Calculations on interstitial Fe (Fe(i)) in wurtzite GaN (charge +2, spin 2, about Cs symmetry, nucleus: Ga with 4 N at 1.89 to 2.06 Å and 1 Fe at 2.52 Å, 2.52 Å from the atom with the most spin, mean of 2 alike) with DD-PBE0 on HSE06 geometries (remark: the isotropic part lacks core polarization) yield an isotropic ⁶⁹Ga hyperfine coupling a of -8.72 MHz and an axial ⁶⁹Ga hyperfine coupling b (A∥ = a + 2b) of 0.72 MHz.